r²SCAN+rVV10//rev-vdW-DF2 gives the reaction Al(CH3)2Cl* → Al(CH3)Cl* + CH3* on Al-terminated γ-TiAl(110) precovered with 8.8 Cl per nm² (supercell area of 1.37 nm²) (remark: the same calculation in rev-vdW-DF2 missed its lab check on clean surfaces' barriers; the layer has a lower arrangement that the search missed; the barrier may be far too high, as the path may not begin at the reactant's lowest pose; the saddle has no imaginary mode on a rigid slab; the surface itself rearranges; counts from the reactant's rearranged layer; the top may be too high, as its layer is in a higher form than the reactant's; the search may have missed a lower arrangement of the layer; may include a further rebuilding of the surface; the layer is metastable; the saddle is mainly another motion than the bond's breaking; the slab's lower magnetic state isn't used) an apparent activation energy relative to the gas-phase reactant of 1.16 eV. rev-vdW-DF2 predicts that the decomposition of surface-bound CH3CH(CH3)OH to surface-bound CH3CH(CH2)OH and H on Rh(111) with 6.0 coadsorbed Cl atoms per nm² (supercell area of 1.01 nm²) (remark: this method missed its lab check on clean surfaces' barriers; any barrier to entering the layer is left out) has an apparent activation energy relative to the gas-phase reactant of -0.02 eV. optB88-vdW//rev-vdW-DF2 gives the reaction Al(CH3CH(CH2)CH3)3* → Al(CH3CH(CH2)CH3)2* + CH3CH(CH2)CH3* on Al-terminated RuAl(100) precovered with 1.2 dmbd per nm² (1.61 nm² cell, dmbd: 2,3-dimethylbutadiene) (remark: the same calculation in rev-vdW-DF2 missed its lab check on clean surfaces' barriers; any barrier to entering the layer is left out) an apparent activation energy relative to the gas-phase reactant of -0.16 eV. optB88-vdW//rev-vdW-DF2 predicts that the reaction Ru(CH2CHCHCH2)(PhEt)* → Ru(CH2CHCHCH2)* + PhEt* on Ru(0001) precovered with 7.5 NH per nm² (1.59 nm² cell, PhEt: ethylbenzene) (remark: the same calculation in rev-vdW-DF2 missed its lab check on clean surfaces' barriers; the layer has a lower arrangement that the search missed; the saddle has no imaginary mode on a rigid slab) has an apparent activation energy relative to the gas-phase reactant of -1.49 eV and a ΔETS relative to the clean surface (gas-phase reference for both) of 1.66 eV. RPBE//rev-vdW-DF2 predicts that the reaction Si3H8* → SiH3SiH2SiH2* + H* on Si-terminated PtSi(011) (axes b < a < c) precovered with 5.1 F per nm² (1.58 nm² cell) (remark: any barrier to entering the layer is left out) has an apparent activation energy relative to the gas-phase reactant of 1.24 eV. optB88-vdW//rev-vdW-DF2 predicts that the reaction Co(iPr-amd)2* → Co(CH3CH(CH3)NC(CH2)NCH(CH3)CH3)(iPr-amd)* + H* on Si-terminated CoSi2(111) precovered with 4.0 I per nm² (1.49 nm² cell, iPr-amd: N,N'-diisopropylacetamidinate) (remark: the same calculation in rev-vdW-DF2 missed its lab check on clean surfaces' barriers; any barrier to entering the layer is left out) has an apparent activation energy relative to the gas-phase reactant of -0.27 eV. rev-vdW-DF2 gives SiH4* dissociation into SiH3* and H* on the Si-terminated (112) surface of tetragonal MoSi2 with 6.5 preadsorbed Br atoms per nm² (supercell area of 1.24 nm²) (remark: this method missed its lab check on clean surfaces' barriers; the layer has a lower arrangement that the search missed; the surface itself rearranges; the layer rearranges into a higher form than its reference, and a lower one may exist) an apparent activation energy relative to the gas-phase reactant of 0.34 eV and a ΔETS relative to the clean surface (gas-phase reference for both) of 0.11 eV. optB88-vdW//rev-vdW-DF2 predicts that the surface reaction Ti(CH3)Cl3(ad) → Ti(CH3)Cl2(ad) + Cl(ad) on the Si termination of C54-TiSi2(111) in the presence of 5.9 preadsorbed I atoms per nm² (supercell area of 1.36 nm²) (remark: the same calculation in rev-vdW-DF2 missed its lab check on clean surfaces' barriers; the layer has a lower arrangement that the search missed; any barrier to entering the layer is left out) has an apparent activation energy relative to the gas-phase reactant of -0.24 eV.